1. scission of surface-bound AlH(CH₃)Cl into surface-bound AlHCl and CH₃ on the Al/Rh termination of RhAl(110): harmonic transition-state theory on RPBE//rev-vdW-DF2 log10 of the forward rate constant in s⁻¹ (200 °C) 4.8, log10 of the forward rate constant in s⁻¹ (300 °C) 6.1, log10 of the forward rate constant in s⁻¹ (400 °C) 7.0, log10 of the reaction probability per collision from the gas (300 °C) 0.0
2. reaction Al(CH3)(Cp)* → Al(CH3)* + (Cp)* on Al/Ni-terminated NiAl(110): harmonic transition-state theory on r2SCAN+rVV10//rev-vdW-DF2 (remark: the same calculation in rev-vdW-DF2 missed its lab check on barriers; the saddle is mainly another motion than the bond's breaking) log10 of the forward rate constant in s⁻¹ (200 °C) 11.5, log10 of the forward rate constant in s⁻¹ (300 °C) 11.5, log10 of the forward rate constant in s⁻¹ (400 °C) 11.5, log10 of the backward rate constant in s⁻¹ (300 °C, per site at unit coverages) 8.7